Simulation summary

Compound	Symmetry	System	Method	Remark	Defect formation enthalpy ΔHf [eV]
Sr3CaAl8	P3m1	neutral Al vacancy (site 1 of 4), 36-atom cell, from the pure elements	HSE06 hybrid DFT	doubtful: it includes the strain energy of another functional's geometry	1.4
Zr2CuTe4	Fd-3m	neutral Zr-on-Cu antisite, 28-atom cell, from the pure elements	r²SCAN+SOC	doubtful: it includes the strain energy of another functional's geometry	0.9